{"compound": "aluminum indium gallium arsenide (Al3InGa2As6)", "space_group": "P1", "method": "LAK", "remark": "doubtful: it includes the strain energy of another functional's geometry", "energy of mixing ΔE_mix (reference states: In2GaAs3 and Al2GaAs3, both in space group Cc) [meV atom⁻¹]": 7.185}